compound & space group & system & functional & remark & result \\
\hline
Sc2Ge3Br12 & P-3 & - & r2SCAN+rVV10 & - & density ρ 4.14 g cm⁻³; ΔE vs. competing phases 33 meV/atom; cohesive energy Ec 3.44 eV per atom \\
CMn3Sn & Pm-3m, cubic & - & DFT-r2SCAN & - & volume per atom 14 Å³ per atom \\
MoNa2O4 & Fd-3m, cubic & - & r2SCAN+U+rVV10 & - & G-modulus 35 GPa; elastic modulus 90 GPa \\
CuPt2O3 & P2/m & (11-2) surface, slab: large & DFT-r2SCAN & - & adsorption energy of H2O calculated with the r²SCAN functional -1.22 eV; adsorption energy of NH3 calculated with the r²SCAN functional -2.02 eV; r2SCAN adsorption energy difference (H2O minus NH3) 0.81 eV \\
Y2Mo3O12 & Pbcn & - & DFT-r2SCAN & - & formation enthalpy -2.7 eV per atom \\
C-type Dy2O3 & - & - & DFT-r2SCAN & 4f moments left out & magnetization M 0.0 Bohr magnetons per atom \\
Mg2N9Nb4Ti3 & Fm-3m, cubic & (100) surface plane & DFT-r2SCAN & - & surface energy per unit area 1.3 J/m² \\
LiSrAlN2 & P21/c & (100) surface & DFT-r2SCAN & - & surface energy per unit area 1.2 J/m² \\
Zn2Ge3O8 & P4332 & - & derived from HSE06, and from the study of self-trapping (r2SCAN, with the carrier's self-interaction removed), with any spin-orbit correction & - & calculated band gap (including any spin-orbit correction) minus the self-trapped hole level depth 2.76 eV \\
Mo2Ni6O17Sb2 & R32, rhombohedral & - & r2SCAN+U+rVV10 & - & formation enthalpy -1.5 eV per atom \\
Mo6S8U & R-3, rhombohedral & - & DFT-r2SCAN & - & calculated band gap 0.0 eV \\
ErLuNi & Pnma & (010) surface, no spin & DFT-r2SCAN & - & electron work function 3.2 eV \\